Q: What does DFT-r2SCAN give for the (010) surface of Ag3PS4 (Pmn21)?
A: The ionization potential (IP) is 5.67 eV.